First-principles data

Within one-shot HSE06 on r2SCAN+rVV10 orbitals and geometries, a free-standing (-111) film of 5 cation layers cut from monoclinic (P21/c) ZrO2 (with 6 H2O taken up on each face per 44 Å² cell) (remark: not checked against measurements) is found to have an E_form from bulk monoclinic P21/c and free molecular H2O at 0 K of -178.3 meV per cation.

an unsupported (001) nanosheet comprising 6 cationic layers of m-HfO2 (P21/c) (after adsorption of 4 H2O per 26 Å² on each of the two surfaces) was studied in HSE06 on r2SCAN+rVV10 geometries (remark: not checked against measurements), where its E_form from bulk monoclinic P21/c and free molecular H2O at 0 K equals -185.4 meV per cation.